Computed values

We ran DFT-r2SCAN on Rh (fcc) sigma-7 (321)[-111] symmetric tilt grain boundary with Ru solute (solute on the Rh site 0.5 Å away from the interface plane, boundary area of 0.81 nm² per solute atom) (remark: this method missed its lab check) and found that its solute segregation energy, referenced to a substitutional site in bulk Rh (negative values favour segregation) is -0.05 eV.